Task: estimate the DFT (r2SCAN) result for Ag4Na2SrK5As4 [P1, No. 1] (large pair separation).
Answer: minimum Sr–Sr separation 5.839 Å

Task: estimate the DFT (r2SCAN) result for SrMo15 [R-3m] (close pair).
Answer: minimum Sr–Sr separation 2.710 Å

Q: What does hybrid DFT (HSE06) give for Cd11Sr2C13N26 [P-1, No. 2] (near configuration)?
A: The minimum Sr–Sr separation is 3.774 Å.